When WRe8C (R3m) is calculated with time-dependent r2SCAN, the energy of the dominant peak in the electron energy-loss spectrum from time-dependent DFT is 28.3 eV.
We ran time-dependent r2SCAN on ReRuAl (P4mm) and found that its energy of the dominant peak in the electron energy-loss spectrum from time-dependent DFT is 25.8 eV.
We ran time-dependent r2SCAN on OsWB4 (P-6m2, no. 187) and found that its energy of the dominant peak in the electron energy-loss spectrum from time-dependent DFT is 26.7 eV.
When Si3BC3N (R3m, no. 160) is calculated with time-dependent r2SCAN, the energy of the dominant peak in the electron energy-loss spectrum from time-dependent DFT is 23.7 eV.